DFT results

Within hybrid DFT (HSE06), Au4Ag3In2(100) surface [C2/m, No. 12] (8.8 Å thin film) (remark: doubtful) is found to have a D(E) averaged from about 0.2 eV below to about 0.2 eV above E_F of 0.259 states/eV per atom.
Co3CuAl2(110) surface [P4mm, No. 99] (5.9 Å thin film) was studied in r2SCAN+rVV10, where its D(E) averaged from about 0.2 eV below to about 0.2 eV above E_F equals 0.625 states/eV per atom, its spin polarisation of the electronic states near the Fermi level equals -52.19 % and its largest local spin magnetic moment μ_spin equals 1.758 Bohr magnetons.
Within hybrid DFT (HSE06), Zr2FeSi2 [C2/m, No. 12] is found to have a D(E) averaged from about 0.2 eV below to about 0.2 eV above E_F of 0.321 states/eV per atom.
The (101) surface of Zr4NiP [P4/mcc] (6.1 Å film) was studied in hybrid DFT (HSE06), where its D(E) averaged from about 0.2 eV below to about 0.2 eV above E_F equals 0.731 states/eV per atom.
Within DFT (r2SCAN), RhAl6Ge2(10-10) surface [P-62m, No. 189] (11.6 Å thin film) is found to have a D(E) averaged from about 0.2 eV below to about 0.2 eV above E_F of 0.285 states/eV per atom.
AlB2-type tantalum diboride(10-11) surface (4.1 Å thin film) was studied in DFT (r2SCAN), where its D(E) averaged from about 0.2 eV below to about 0.2 eV above E_F equals 0.227 states/eV per atom.
Within DFT-PBEsol, a (110) slab of titanium(II) telluride (TiTe) [Pnma, No. 62] (9.7 Å thin film) is found to have a D(E) averaged from about 0.2 eV below to about 0.2 eV above E_F of 1.084 states/eV per atom.
Within DFT-PBEsol, Tb2B2C3(100) surface [Cmmm, No. 65] (6.6 Å thin film) is found to have a D(E) averaged from about 0.2 eV below to about 0.2 eV above E_F of 2.174 states/eV per atom, a spin polarisation of the electronic states near the Fermi level of -82.43 % and a largest local spin magnetic moment μ_spin of 5.902 Bohr magnetons.
The (110) surface of AuZn2Ga [P4/mmm] (4.9 Å film) was studied in DFT (LDA), where its D(E) averaged from about 0.2 eV below to about 0.2 eV above E_F equals 0.331 states/eV per atom.
monoclinic Pt3Si(110) surface (13.6 Å thin film) was studied in HISS, where its D(E) averaged from about 0.2 eV below to about 0.2 eV above E_F equals 0.335 states/eV per atom.
Within DFT (LDA), Sc2ZrIn(100) surface [I4/mmm, No. 139] (8.8 Å thin film) is found to have a D(E) averaged from about 0.2 eV below to about 0.2 eV above E_F of 1.795 states/eV per atom.
Within r2SCAN+rVV10, the (0001) surface of Sc3Rh2 [P-3m1] (5.5 Å film) is found to have a D(E) averaged from about 0.2 eV below to about 0.2 eV above E_F of 0.674 states/eV per atom.